ordered Hf0.75Zr0.25Rh [R-3m, No. 166] | r2SCAN | theoretical bandgap 0.00 eV
Ag5Au2Zn [Pbam, No. 55] | r2SCAN | perceptual lightness L* 93 | CIELAB a* 4 | CIELAB b* (+ yellow, − blue) 5 | chroma (C*_ab) 7
MgMn2F6 [R-3, No. 148] | r²SCAN+U | shortest Mg–F bond length 1.98 angstrom | shortest Mn–F bond length 2.05 angstrom
hexagonal Lu2O3 | r2SCAN | bulk/shear modulus ratio 3.36 | longitudinal sound velocity 4.72 km s⁻¹ | shear sound velocity 2.18 km s⁻¹ | Debye-averaged speed of sound 2.46 km s⁻¹ | Debye temperature 314 K | minimum lattice thermal conductivity 0.93 W/(m K); vs measured: Lu2O3 (Mn2O3 type, Ia-3): longitudinal speed of sound = 5.073 km/s (polycrystal, 293 K, 96% dense, resonance), transverse speed of sound = 2.772 km/s (polycrystal, 293 K, 96% dense, resonance), Debye temperature = 376.1 K (polycrystal, 293 K, from elastic constants, 96% dense)